{"formula": "LiNbO3-type NiPbO3", "xc": "r2SCAN+U", "mean atomic volume [Å3/atom]": 11.8}